tetragonal Y2HfIr3 (P4/mmm)
functional: r2SCAN
bulk modulus: 158 GPa

tetragonal Ba4In2Se2S5 (P4/mbm)
functional: r2SCAN+rVV10
bulk modulus: 39 GPa

monoclinic Fe2Ni3Ir2 (C2/m)
functional: r2SCAN
bulk modulus: 235 GPa

YRuPtGe2 (I-4m2)
functional: r2SCAN
bulk modulus: 151 GPa

orthorhombic C17H14O3 (Cmc21)
functional: r2SCAN+rVV10
bulk modulus: 12 GPa

triclinic RbSbSe2 (P-1)
functional: r2SCAN+rVV10
bulk modulus: 19 GPa

tetragonal SrLa2Ta2N6 (I4/mmm)
functional: r2SCAN
bulk modulus: 141 GPa

triclinic C16H10Br12 (P-1)
functional: r2SCAN+rVV10
bulk modulus: 12 GPa